Compound, Case, Functional, Remark, Result
the gas-phase reaction BiCl2(NHMe) → BiCl2 + NHMe, -, r²SCAN-D4//PBE0-D3(BJ), not checked against measurements, bond dissociation enthalpy at 298 K 194.4 kJ/mol
the gas-phase reaction TaCl2(OH)3 → TaCl(OH)3 + Cl, -, PBE0-D3(BJ), -, bond dissociation enthalpy at 298 K 414.4 kJ/mol; reaction entropy at 298 K and 1 bar 149 J/(mol K)
the gas-phase reaction InCl3(PMe3) → InCl3 + PMe3, -, r²SCAN-D4//PBE0-D3(BJ), this method missed its lab check, bond dissociation enthalpy at 298 K 146.1 kJ/mol
gas-phase reaction ZrCl(NH2)3 → ZrCl(NH2)2 + NH2, -, ωB97M-V//PBE0-D3(BJ), not checked against measurements, bond dissociation enthalpy at 298 K 418.0 kJ/mol; Gibbs energy of reaction at 298 K and 1 bar 370 kJ/mol; Gibbs energy of reaction at 500 K and 1 bar 338 kJ/mol; Gibbs energy of reaction at 700 K and 1 bar 307 kJ/mol
gas-phase reaction ReF2 → ReF + F, -, PBE0-D3(BJ), a ground state's spin is unsure, bond dissociation enthalpy at 298 K 556.3 kJ/mol; reaction entropy at 298 K and 1 bar 128 J/(mol K)
gas-phase reaction TaI → Ta + I, -, ωB97M(2)//PBE0-D3(BJ), spin-orbit coupling is treated only roughly; a ground state's spin is unsure, bond dissociation enthalpy at 298 K 252.8 kJ/mol
the gas-phase reaction PbEt4 → PbEt3 + Et, -, ωB97M(2)//PBE0-D3(BJ), -, bond dissociation enthalpy at 298 K 223.9 kJ/mol
the gas-phase reaction Si(NMe2)3(dmp) → Si(NMe2)3 + dmp, dmp: 3-dimethylaminopropyl, r²SCAN-D4//PBE0-D3(BJ), not checked against measurements, bond dissociation enthalpy at 298 K 335.7 kJ/mol
the gas-phase reaction AlCl2Br → AlCl2 + Br, -, r²SCAN-D4//PBE0-D3(BJ), not checked against measurements, bond dissociation enthalpy at 298 K 405.5 kJ/mol
gas-phase reaction Ti(NH2)4 → Ti(NH2)3 + NH2, -, ωB97M-V//PBE0-D3(BJ), not checked against measurements, bond dissociation enthalpy at 298 K 345.2 kJ/mol; Gibbs energy of reaction at 298 K and 1 bar 297 kJ/mol; Gibbs energy of reaction at 500 K and 1 bar 264 kJ/mol; Gibbs energy of reaction at 700 K and 1 bar 232 kJ/mol
the gas-phase reaction NI3 → NI2 + I, -, CCSD(T)//PBE0-D3(BJ), not checked against measurements, bond dissociation enthalpy at 298 K 100.6 kJ/mol
gas-phase reaction V(NEt2)4 → V(NEt2)3 + NEt2, -, r²SCAN-D4//PBE0-D3(BJ), not checked against measurements, bond dissociation enthalpy at 298 K 287.1 kJ/mol